Computed values

HfPdAs2 [P4/nmm] was studied in r2SCAN meta-GGA, where its formation energy per atom equals -0.68 eV atom⁻¹.

KCdCrCl6 [P-31c] was studied in r²SCAN+U+rVV10, where its unsigned quadrupole coupling constant (QCC) of Cl equals 20.2 MHz and its max. NQR freq. (Cl) equals 11.6 MHz.

Within r2SCAN meta-GGA, La2Pd3In5 [Cmc21] is found to have a formation energy per atom of -0.76 eV atom⁻¹.

Within HSE06 hybrid DFT, Zr2Pt2InBi [I-42d] is found to have a calculated minimum vertical gap between the valence and conduction bands of 1.17 eV, a calculated energy gap including spin-orbit interaction of 1.04 eV and a calculated minimum vertical band gap in the presence of SOC of 1.04 eV.

Ag14InGa [Amm2] was studied in r2SCAN meta-GGA, where its Ag–Ag nearest-neighbor distance equals 2.88 Å, its nearest-neighbour Ag–Ga distance equals 2.90 Å and its nearest-neighbour Ag–In distance equals 2.91 Å.

Mg6Ga5N [R-3c] was studied in r2SCAN meta-GGA, where its Bader partial charge averaged over Mg sites equals 1.58 e, its Bader partial charge averaged over Ga sites equals -1.39 e and its Bader partial charge averaged over N sites equals -2.56 e.

Tl2InAlTe4 [C2] was studied in r²SCAN+rVV10, where its formation energy per atom equals -0.43 eV atom⁻¹.

Within r2SCAN meta-GGA, Eu6CrSi2S14 [P3] is found to have a local magnetic moment on Cr of 2.62 μB.